First-principles data

Fe at the Σ3 (111)[1-10] symmetric tilt grain boundary of bcc Mo, one solute atom per 0.69 nm² by r2SCAN meta-GGA (remark: this method missed its lab check) → ΔE_seg for the most stable segregation site, bulk Mo substitutional reference (negative = attractive) -0.83 eV
Re at the coincidence-site interface joining Mo(110) to TiN(001), substituting for Mo 3.2 Å from the interface plane, one solute atom per 0.84 nm², matched at 12:10 surface cells, rotated by 26.2°, TiN strained by -1.9% and -4.1% by r2SCAN meta-GGA (remark: not checked against measurements; an idealized interface, with no sites tried inside the TiN) → E_seg relative to a substitutional site in bulk Mo (negative if bound) -0.21 eV
titanium at the coincidence-lattice interface of molybdenum (110) with the (0001) face of β-phase Si3N4, substituting for Mo 1.0 Å from the interface plane, one solute atom per 1.05 nm², matched at 15:2 surface cells, rotated by 19.5°, Si3N4 strained by 3.6% and 1.5% by r2SCAN meta-GGA (remark: not checked against measurements; an idealized interface, with no sites tried inside the Si3N4) → E_seg relative to a substitutional site in bulk Mo (negative if bound) -0.36 eV